DFT results

a-GaZnO (Ga:Zn = 1:5), O atom (bonded to 3 Zn; 3.26 Å from the defect) at an O vacancy holding one H (charge +1; as H on metal; the missing O was bonded to 5 Zn; nearest metals Zn at 1.9 Å, Zn at 2.3 Å, Zn at 2.3 Å, Zn at 2.4 Å and Zn at 2.7 Å)
functional: HSE06 on r²SCAN geometries
remark: such values missed their lab check; a learned potential made the glass
nuclear quadrupole coupling constant C_Q of ¹⁷O: 3.90 MHz